Calculated properties

When Hf2 Ni3 Si1 (P6₃/mmc) is calculated with r²SCAN, the formation enthalpy is -0.66 eV per atom.

When Au4 Bi1 Ca1 (F4̄3m) is calculated with r²SCAN, the shear elastic modulus is 26 GPa and the E is 73 GPa.